We ran SevenNet-0 (machine-learned potential) on HfAl$_{2}$BaO$_{6}$ [Imm2] and found that its E$_{form}$ is -3.0 eV/atom.
We ran PBE on NiTiP [Pnma] and found that its E$_{form}$ is -1.1 eV/atom.